First-principles data

Within LDA, InSnBr3 in C2/m (remark: doubtful: it includes the strain energy of another functional's geometry) is found to have an energy of formation of -0.9 eV per atom.
Within rev-vdW-DF2, KAgN2S6 in R3m, #160 (remark: doubtful: it relaxed to a cell whose proportions differ from the given one's by over 8%) is found to have an energy of formation of 0.2 eV per atom.
Ta2Ti3Ir in R-3m, #166 was studied in r²SCAN, where its energy of formation equals -0.4 eV per atom.
Pd2AgAu in P2/m was studied in MS-PBEl, where its energy of formation equals -0.1 eV per atom.